Relaxed structures from a DFT study of a free-standing (10-11) film of 6 cation layers cut from hexagonal (P-3m1) La2O3; indexed on a 3.9 × 3.9 × 6.1 Å cell, 2×1 cell, with 3 H2O taken up on each face per 55 Å² cell

They can include metastable forms, forms that only their symmetry keeps from distorting, and reference structures, such as a clean host or a free molecule. Many lattices were held, and may come from another functional. Learned potentials proposed many of the starting structures, and made any amorphous part.

A film (12 H, 24 La and 42 O atoms), relaxed in r2SCAN+rVV10:
78
Lattice="7.8549 0 0 1.9637 6.9654 0 0 0 36.1" pbc="T T F"
H 2.03 5.419 7.024
H 3.776 0.744 7.534
H 6.203 4.001 7.93
O 5.866 6.832 7.907
O 2.013 5.621 7.964
O 6.148 4.226 8.865
La 7.811 6.183 9.281
La 4.067 5.85 9.394
H 2.023 2.182 9.653
H 5.847 2.431 9.682
H 7.332 3.739 10.091
O 1.988 1.413 10.234
O 5.915 1.598 10.197
O 1.936 6.382 10.678
O 5.983 6.403 10.794
O 7.872 3.939 10.891
O 3.921 4.069 11.028
La 7.879 1.486 11.786
La 3.949 1.59 11.79
La 1.996 4.728 12.361
La 5.855 4.741 12.429
O 1.949 2.325 13.371
O 5.9 2.314 13.412
O 1.974 6.923 13.545
O 5.875 6.964 13.578
O 7.855 4.791 13.734
O 3.914 4.8 13.804
La 3.923 6.886 14.89
La 7.854 6.88 14.856
La 3.924 3.05 15.313
La 7.853 3.063 15.272
O 3.925 5.154 16.544
O 7.854 5.156 16.507
O 3.93 0.603 16.604
O 7.847 0.599 16.6
O 1.955 3.027 16.573
O 5.895 3.04 16.575
La 1.955 5.2 17.809
La 5.897 5.207 17.802
La 1.956 1.379 18.297
La 5.898 1.386 18.289
O 1.957 3.544 19.523
O 5.898 3.558 19.524
O 3.921 5.982 19.496
O 7.86 5.986 19.5
O 3.928 1.431 19.555
O 7.853 1.429 19.591
La 3.929 3.536 20.785
La 7.854 3.523 20.825
La 1.963 6.672 21.243
La 5.893 6.666 21.209
O 3.938 1.787 22.295
O 7.852 1.796 22.365
O 3.941 6.59 22.521
O 7.842 6.629 22.554
O 1.953 4.274 22.688
O 5.902 4.262 22.727
La 1.997 1.847 23.67
La 5.857 1.86 23.737
La 3.903 4.997 24.308
La 7.829 5.101 24.312
O 3.931 2.518 25.071
O 7.835 2.649 25.208
O 1.869 0.185 25.305
O 5.916 0.205 25.421
O 1.937 4.989 25.901
O 5.864 5.174 25.864
H 8.375 2.849 26.008
H 2.004 4.157 26.417
H 5.83 4.406 26.445
La 3.785 0.737 26.704
La 7.896 0.405 26.817
O 1.702 2.362 27.233
O 5.839 0.963 28.136
H 1.648 2.587 28.168
O 3.95 6.722 28.193
H 4.076 5.846 28.566
H 5.822 1.164 29.076

A film (12 H, 24 La and 42 O atoms), relaxed in r2SCAN+rVV10:
78
Lattice="7.8549 0 0 1.9637 6.9654 0 0 0 36" pbc="T T F"
H 1.878 5.326 6.985
H 4.065 0.789 7.609
H 5.579 3.974 7.859
O 1.902 5.555 7.918
O 5.9 6.84 7.879
O 5.603 4.21 8.792
La 3.957 6.135 9.22
La 7.703 5.854 9.345
H 5.851 2.263 9.615
H 2.034 2.384 9.682
H 4.45 3.711 10.041
O 1.957 1.542 10.146
O 5.818 1.477 10.193
O 1.965 6.4 10.597
O 3.9 3.925 10.832
O 5.793 6.362 10.762
O 7.852 4.061 10.975
La 7.815 1.567 11.667
La 3.897 1.49 11.807
La 1.921 4.752 12.294
La 5.924 4.7 12.395
O 1.983 2.298 13.345
O 5.859 2.316 13.357
O 9.799 6.958 13.451
O 5.902 6.904 13.558
O 3.898 4.779 13.678
O 7.885 4.798 13.753
La 3.896 6.871 14.795
La 7.877 6.888 14.838
La 3.918 3.054 15.233
La 7.868 3.055 15.262
O 7.867 0.602 16.513
O 1.968 3.042 16.54
O 5.89 3.033 16.518
O 3.924 5.152 16.45
O 7.861 5.165 16.501
O 3.921 0.612 16.578
La 1.979 5.202 17.762
La 5.878 5.206 17.752
La 1.98 1.38 18.248
La 5.879 1.384 18.238
O 3.936 5.974 19.421
O 3.935 1.433 19.549
O 7.852 1.422 19.498
O 5.89 3.544 19.46
O 1.968 3.553 19.481
O 7.847 5.984 19.486
La 7.845 3.532 20.737
La 3.94 3.532 20.766
La 1.946 6.663 21.161
La 5.926 6.681 21.205
O 7.828 1.788 22.246
O 3.96 1.807 22.322
O 3.92 6.648 22.441
O 7.879 6.594 22.548
O 1.999 4.27 22.642
O 5.876 4.288 22.654
La 1.934 1.885 23.605
La 5.937 1.834 23.705
La 3.962 5.096 24.193
La 7.898 5.018 24.331
O 7.861 2.524 25.025
O 2.065 0.223 25.237
O 3.959 2.66 25.168
O 5.892 0.185 25.402
O 2.04 5.107 25.805
O 5.9 5.043 25.853
H 3.409 2.875 25.959
H 5.824 4.201 26.317
H 2.006 4.322 26.384
La 8.009 0.731 26.654
La 3.901 0.45 26.779
O 2.255 2.374 27.208
O 5.956 1.028 28.081
H 2.278 2.609 28.142
O 3.92 6.711 28.12
H 3.791 5.797 28.39
H 5.982 1.254 29.015

A film (12 H, 24 La and 42 O atoms), relaxed in r2SCAN+rVV10:
78
Lattice="7.8549 0 0 1.9637 6.9654 0 0 0 36.3" pbc="T T F"
H 5.982 6.152 7.02
H 7.826 0.968 7.638
O 7.842 0.096 8.041
O 5.932 6.169 7.979
H 1.952 3.993 8.074
O 1.994 4.272 8.995
La 3.851 6.19 9.368
La 7.93 6.313 9.481
H 1.946 2.371 9.725
H 3.337 3.724 10.202
H 8.448 3.804 10.187
O 1.958 1.597 10.318
O 5.906 1.289 10.671
O 5.774 6.336 10.768
O 2.101 6.387 10.911
O 3.891 3.946 10.978
O 7.905 4.044 10.967
La 3.97 1.471 11.868
La 7.813 1.511 11.923
La 5.88 4.711 12.452
La 1.978 4.739 12.566
O 1.975 2.345 13.644
O 5.882 2.329 13.604
O 5.898 6.876 13.622
O 1.958 6.906 13.703
O 3.963 4.788 13.811
O 7.824 4.768 13.806
La 3.95 6.896 14.969
La 7.834 6.874 14.974
La 7.855 3.044 15.402
La 3.934 3.053 15.389
O 3.931 5.172 16.6
O 7.858 5.166 16.615
O 3.932 0.617 16.661
O 7.856 0.635 16.712
O 1.97 3.052 16.701
O 5.891 3.051 16.703
La 1.975 5.2 17.903
La 5.885 5.201 17.906
La 1.959 1.395 18.397
La 5.903 1.395 18.394
O 1.964 3.542 19.599
O 5.898 3.544 19.596
O 3.933 5.96 19.587
O 7.858 5.978 19.64
O 3.932 1.429 19.685
O 7.858 1.423 19.7
La 7.855 3.542 20.91
La 3.934 3.551 20.897
La 1.945 6.665 21.331
La 5.917 6.687 21.327
O 3.963 1.828 22.495
O 7.823 1.809 22.489
O 3.938 6.657 22.597
O 1.957 4.252 22.656
O 5.905 4.268 22.694
O 7.853 6.687 22.679
La 1.954 1.858 23.734
La 5.907 1.886 23.849
La 3.973 5.085 24.377
La 7.817 5.125 24.432
O 3.881 2.553 25.333
O 7.896 2.65 25.322
O 1.83 0.21 25.388
O 6.011 0.26 25.532
O 5.879 5.308 25.629
O 1.973 4.999 25.981
H 3.339 2.793 26.112
H 8.45 2.872 26.098
H 1.985 4.225 26.575
La 3.856 0.284 26.819
La 7.935 0.406 26.932
O 1.937 2.325 27.306
H 1.979 2.604 28.227
O 5.854 0.425 28.321
O 3.943 6.5 28.258
H 3.959 5.629 28.662
H 5.804 0.441 29.28
